Sc5 Si3 [I4/mcm, No. 140], (101)-oriented surface, film 4.8 angstroms in thickness by r2SCAN+rVV10 => E_surf 1.53 J m⁻²
Au2 Hf1 Zn1 [Fm-3m, No. 225], (110)-oriented surface, film 9.2 angstroms in thickness by HSE06 hybrid DFT (remark: doubtful: it includes the strain energy of another functional's geometry) => E_surf 1.41 J m⁻²
C4 Hf5 N1 [Immm, No. 71], (010)-oriented surface, film 9.2 angstroms in thickness by PET-OMat-S (machine-learned potential) => E_surf 1.63 J m⁻²
Al5 W2 [P4/mbm, No. 127], (100)-oriented surface, film 4.6 angstroms in thickness by HISS (remark: doubtful: it includes the strain energy of another functional's geometry) => E_surf 2.21 J m⁻²
K1 Na2 P1 [Pmmn, No. 59], (010)-oriented surface, film 12.8 angstroms in thickness by HSE12 (remark: doubtful: it includes the strain energy of another functional's geometry) => E_surf 0.32 J m⁻²
Y4Ag2ZnAl [R-3m], (10-10) surface, 4.4 Å film by r2SCAN+SOC (remark: doubtful: it includes the strain energy of another functional's geometry) => E_surf 1.21 J m⁻²
Rb2Cd2SSe2 [C2/m], (110) surface, 8.1 Å film by HSE06 hybrid DFT => E_surf 0.27 J m⁻²
La1 O6 Pb1 Sb1 [P312, No. 149], (11-20)-oriented surface, film 5.5 angstroms in thickness by SevenNet-l3i5 (machine-learned potential) => E_surf 0.90 J m⁻²
Au1 In1 Pd1 [R-3m, No. 166], (11-20)-oriented surface, film 6.6 angstroms in thickness by rev-vdW-DF2 (remark: doubtful: it includes the strain energy of another functional's geometry) => E_surf 0.93 J m⁻²
In6 Mg1 Sn2 [P-3m1, No. 164], (10-10)-oriented surface, film 9.0 angstroms in thickness by LDA (VWN) (remark: doubtful: it includes the strain energy of another functional's geometry) => E_surf 0.42 J m⁻²
Ba1 Cu1 Zn2 [R-3m, No. 166], (11-20)-oriented surface, film 4.3 angstroms in thickness by HSE06 hybrid DFT (remark: doubtful: it includes the strain energy of another functional's geometry) => E_surf 0.67 J m⁻²
Mo4 V3 [I4/mmm, No. 139], (100)-oriented surface, film 4.6 angstroms in thickness by r2SCAN meta-GGA => E_surf 3.37 J m⁻²
Ni1 Pt1 Sb4 [P2/m, No. 10], (110)-oriented surface, film 6.3 angstroms in thickness by r2SCAN+rVV10 => E_surf 0.86 J m⁻²
Al5 Co2 Ni1 [I4mm, No. 107], (100)-oriented surface, film 7.9 angstroms in thickness by SevenNet-0 (machine-learned potential) => E_surf 1.15 J m⁻²
Ba1 Ge2 Ni1 Ru1 [I-4m2, No. 119], (100)-oriented surface, film 8.1 angstroms in thickness by BEEF-vdW (remark: doubtful: it includes the strain energy of another functional's geometry) => E_surf 1.04 J m⁻²
C1 Cr2 Ga1 [R-3m, No. 166], (11-20)-oriented surface, film 7.1 angstroms in thickness by r2SCAN meta-GGA (remark: doubtful: it includes the strain energy of another functional's geometry) => E_surf 1.86 J m⁻²